First-principles data

Formula, Symmetry, System, Functional, Mixing energy [meV atom⁻¹], Regular solution parameter Ω [eV per shared site], Density [g/cc], Relative excess volume V^E/V_Vegard [%]
HgxMg1−xTe (x = 0.486), "F-43m, no. 216", random solid solution, r2SCAN+rVV10, 11.7, 0.094, 5.80, -0.1
(InxRh1−x)2O3 (x = 0.75), "R-3c, no. 167", random solid solution, r²SCAN, 35.2, 0.470, 7.40, 0.0